First-principles data

VRhTe4 in bilayer form by r2SCAN+rVV10 => out-of-plane interlayer force constant per unit area 77.0 GPa/nm, interlayer shear force constant per unit area 22.7 GPa/nm, interlayer distance between facing atomic planes 2.683 Å
Hf3Se2 in bilayer form by r2SCAN+rVV10 => out-of-plane interlayer force constant per unit area 63.2 GPa/nm, interlayer shear force constant per unit area 47.5 GPa/nm, interlayer distance between facing atomic planes 2.719 Å
BiOBr in bilayer form by r2SCAN+rVV10 (remark: this method failed a lab check: normal stiffness) => out-of-plane interlayer force constant per unit area 40.4 GPa/nm
bilayer Ta4Co2PdSe12 by r2SCAN+rVV10 => out-of-plane interlayer force constant per unit area 65.8 GPa/nm, interlayer shear force constant per unit area 16.9 GPa/nm, interlayer distance between facing atomic planes 1.274 Å
bilayer ZrS3 by r2SCAN+rVV10 => out-of-plane interlayer force constant per unit area 62.6 GPa/nm, interlayer shear force constant per unit area 18.4 GPa/nm, interlayer distance between facing atomic planes 3.026 Å
AgBiP2S6 in bilayer form by r2SCAN+rVV10 => out-of-plane interlayer force constant per unit area 58.8 GPa/nm, interlayer shear force constant per unit area 17.5 GPa/nm, interlayer distance between facing atomic planes 1.679 Å
ZnSeO3(H2O) in bilayer form by r2SCAN+rVV10 (remark: this method failed a lab check: normal stiffness) => out-of-plane interlayer force constant per unit area 57.5 GPa/nm
TiVS4 in bilayer form by r2SCAN+rVV10 => out-of-plane interlayer force constant per unit area 71.6 GPa/nm, interlayer shear force constant per unit area 25.2 GPa/nm, interlayer distance between facing atomic planes 2.913 Å
ZrGeTe4 in bilayer form by r2SCAN+rVV10 => out-of-plane interlayer force constant per unit area 40.7 GPa/nm, interlayer shear force constant per unit area 23.8 GPa/nm, interlayer distance between facing atomic planes 0.617 Å
bilayer Bi3Se4 by r2SCAN+rVV10 => out-of-plane interlayer force constant per unit area 32.4 GPa/nm, interlayer shear force constant per unit area 17.0 GPa/nm, interlayer distance between facing atomic planes 2.689 Å
bilayer FeOCl by r2SCAN+rVV10 (remark: this method failed a lab check: normal stiffness) => out-of-plane interlayer force constant per unit area 41.4 GPa/nm
bilayer CdPSe3 by r2SCAN+rVV10 => out-of-plane interlayer force constant per unit area 43.0 GPa/nm, interlayer shear force constant per unit area 14.9 GPa/nm, interlayer distance between facing atomic planes 3.224 Å
CoI2 in bilayer form by r2SCAN+rVV10 (remark: this method failed a lab check: normal stiffness) => out-of-plane interlayer force constant per unit area 37.8 GPa/nm
NaSnPO3F(OH) in bilayer form by r2SCAN+rVV10 (remark: this method failed a lab check: normal stiffness) => out-of-plane interlayer force constant per unit area 84.2 GPa/nm
TiTeSe in bilayer form by r2SCAN+rVV10 => out-of-plane interlayer force constant per unit area 59.1 GPa/nm, interlayer shear force constant per unit area 19.4 GPa/nm, interlayer distance between facing atomic planes 3.234 Å
MgAsSe3 in bilayer form by r2SCAN+rVV10 => out-of-plane interlayer force constant per unit area 44.6 GPa/nm, interlayer shear force constant per unit area 14.1 GPa/nm, interlayer distance between facing atomic planes 3.300 Å